Simulation summary

Within r2SCAN, GaAl5Sb3As3 (space group P3m1, trigonal) is found to have a ρ of 4.216 g/cm³, an average nearest-neighbor distance of 2.522 Å, a lattice parameter a of 4.178 Å, a c-axis lattice parameter of 20.70 Å and an average Sb-site bond length (4 nearest neighbors) of 2.625 Å.
HfGeSe4 (space group I41/a, tetragonal) was studied in r2SCAN, where its ρ equals 6.873 g/cm³, its average nearest-neighbor distance equals 2.479 Å, its lattice parameter a equals 6.267 Å, its c-axis lattice parameter equals 13.95 Å and its Se-site bond distance averaged over the first neighbor shell equals 2.434 Å.
Within PBEsol, Ga3AlAs4 (space group P3m1) is found to have a ρ of 4.899 g/cm³, an average nearest-neighbor distance of 2.449 Å, a lattice parameter a of 3.992 Å, a c-axis lattice parameter of 13.16 Å and an average Ga-site bond length (4 nearest neighbors) of 2.452 Å.
Within HSE06, ordered Al0.5Ga0.5P0.75As0.25 (space group Fmm2, orthorhombic) is found to have a ρ of 3.561 g/cm³, an average nearest-neighbor distance of 2.379 Å, a lattice parameter a of 7.813 Å, a cell length b of 7.814 Å, a c-axis lattice parameter of 11.04 Å and an Al–neighbour distance averaged over the 4 closest atoms of 2.389 Å.
NaLiRaSnSe4 (space group I-4, tetragonal) was studied in r2SCAN, where its ρ equals 4.856 g/cm³, its average nearest-neighbor distance equals 2.709 Å, its lattice parameter a equals 7.393 Å, its c-axis lattice parameter equals 8.642 Å, its Li–neighbour distance averaged over the 4 closest atoms equals 2.615 Å and its Na–neighbour distance averaged over the 4 closest atoms equals 2.910 Å.
Mg6Te5S (space group P31m, trigonal) was studied in r2SCAN, where its ρ equals 3.577 g/cm³, its average nearest-neighbor distance equals 2.654 Å, its lattice parameter a equals 7.754 Å, its c-axis lattice parameter equals 7.273 Å, its Te–neighbour distance averaged over the 4 closest atoms equals 2.793 Å and its S–neighbour distance averaged over the 4 closest atoms equals 2.487 Å.
Within r2SCAN, K3Au2I (space group P4/mmm, tetragonal) is found to have a ρ of 5.254 g/cm³, an average nearest-neighbor distance of 3.493 Å, a lattice parameter a of 4.096 Å, a c-axis lattice parameter of 12.02 Å and an average K-site bond length (14 nearest neighbors) of 3.756 Å.
Within PBEsol, Sc3PTe2 (space group I4/mmm, tetragonal) is found to have a ρ of 5.191 g/cm³, an average nearest-neighbor distance of 2.639 Å, a lattice parameter a of 3.926 Å, a c-axis lattice parameter of 17.48 Å and an average Sc-site bond length (6 nearest neighbors) of 2.848 Å.
Within r2SCAN, In6As5N (space group P31m) is found to have a ρ of 5.775 g/cm³, an average nearest-neighbor distance of 2.442 Å, a lattice parameter a of 7.229 Å, a c-axis lattice parameter of 6.845 Å, a N–neighbour distance averaged over the 4 closest atoms of 2.208 Å and an As–neighbour distance averaged over the 4 closest atoms of 2.643 Å.
SnGe (space group F-43m) was studied in r2SCAN, where its ρ equals 5.519 g/cm³, its average nearest-neighbor distance equals 2.654 Å, its Ge–neighbour distance averaged over the 4 closest atoms equals 2.654 Å and its Sn–neighbour distance averaged over the 4 closest atoms equals 2.654 Å.
ordered Sc0.75Ga0.25N (space group Cmmm, orthorhombic) was studied in r2SCAN, where its ρ equals 4.949 g/cm³, its average nearest-neighbor distance equals 2.193 Å, its lattice parameter a equals 6.217 Å, its cell length b equals 8.975 Å, its c-axis lattice parameter equals 3.135 Å and its average Ga-site bond length (6 nearest neighbors) equals 2.203 Å.
Ir4Ga4AlB (space group C2/m, monoclinic) was studied in r2SCAN, where its ρ equals 12.40 g/cm³, its average nearest-neighbor distance equals 2.308 Å, its lattice parameter a equals 6.550 Å, its cell length b equals 7.360 Å, its c-axis lattice parameter equals 6.567 Å and its angle between the a and c axes of the conventional cell equals 113.3 degrees.
Within r2SCAN+rVV10, Ba2SrSiCl2 (space group Immm, orthorhombic) is found to have a ρ of 3.795 g/cm³, an average nearest-neighbor distance of 3.166 Å, a lattice parameter a of 4.779 Å, a cell length b of 6.331 Å, a c-axis lattice parameter of 13.34 Å and an average Ba-site bond length (2 nearest neighbors) of 3.166 Å.
Within HSE06, Rb2SBr6 (space group Fm-3m, cubic) is found to have a ρ of 3.792 g/cm³, an average nearest-neighbor distance of 2.763 Å, a lattice parameter a of 10.61 Å and an average S-site bond length (6 nearest neighbors) of 2.479 Å.
Sr2IrGe (space group R3m, rhombohedral) was studied in r2SCAN, where its ρ equals 5.553 g/cm³, its average nearest-neighbor distance equals 2.852 Å, its lattice parameter a equals 4.276 Å, its c-axis lattice parameter equals 24.93 Å and its average Ir-site bond length (3 nearest neighbors) equals 2.469 Å.
Within r2SCAN, Sc2IrZn (space group Fm-3m, cubic) is found to have a ρ of 8.326 g/cm³, an average nearest-neighbor distance of 2.823 Å, a lattice parameter a of 6.520 Å and an average Zn-site bond length (8 nearest neighbors) of 2.823 Å.
Within r2SCAN, KGeSb (space group P3m1, trigonal) is found to have a ρ of 4.051 g/cm³, an average nearest-neighbor distance of 2.953 Å, a lattice parameter a of 4.161 Å, a c-axis lattice parameter of 6.383 Å and an average K-site bond length (6 nearest neighbors) of 3.497 Å.
CdMgSTe (space group Pmm2) was studied in r2SCAN, where its ρ equals 4.266 g/cm³, its average nearest-neighbor distance equals 2.588 Å, its lattice parameter a equals 4.351 Å, its cell length b equals 4.374 Å, its c-axis lattice parameter equals 6.063 Å and its average Mg-site bond length (4 nearest neighbors) equals 2.629 Å.
Within r2SCAN, Ba3InO5 (space group I4/mcm, tetragonal) is found to have a ρ of 6.135 g/cm³, an average nearest-neighbor distance of 2.341 Å, a lattice parameter a of 7.256 Å, a c-axis lattice parameter of 12.48 Å and an In–neighbour distance averaged over the 4 closest atoms of 2.043 Å.
Within r2SCAN, AlB2P3 (space group P3m1) is found to have a ρ of 2.711 g/cm³, an average nearest-neighbor distance of 2.029 Å, a lattice parameter a of 3.409 Å, a c-axis lattice parameter of 8.613 Å and a P-site bond distance averaged over the first neighbor shell of 2.093 Å.
Within r2SCAN, HfSSe (space group Pnma, orthorhombic) is found to have a ρ of 7.460 g/cm³, an average nearest-neighbor distance of 2.631 Å, a lattice parameter a of 9.767 Å, a cell length b of 3.898 Å, a c-axis lattice parameter of 6.771 Å and an average Hf-site bond length (7 nearest neighbors) of 2.680 Å.
Within r2SCAN, NiZn2Si (space group I4/mmm, tetragonal) is found to have a ρ of 7.199 g/cm³, an average nearest-neighbor distance of 2.553 Å, a lattice parameter a of 3.611 Å, a c-axis lattice parameter of 7.699 Å and an average Zn-site bond length (12 nearest neighbors) of 2.610 Å.
Within PBEsol, cubic perovskite CsYbCl3 (space group Pm-3m) is found to have a ρ of 4.620 g/cm³.
ordered Ba0.5Sr0.5ZnSi0.75Ge0.25 (space group I4mm, tetragonal) was studied in r2SCAN, where its ρ equals 4.867 g/cm³, its average nearest-neighbor distance equals 2.833 Å, its lattice parameter a equals 6.282 Å, its c-axis lattice parameter equals 15.01 Å and its average Zn-site bond length (4 nearest neighbors) equals 2.642 Å.